Calculations on Ca4O8SiSn (Cmmm, orthorhombic) with hybrid DFT (HSE06) yield a formation energy of -2.7 eV per atom. Calculations on Bi2HgSn (P4/mmm, tetragonal) with DFT-LDA (remark: doubtful: it includes the strain energy of another functional's geometry) yield a formation energy of 0.2 eV per atom.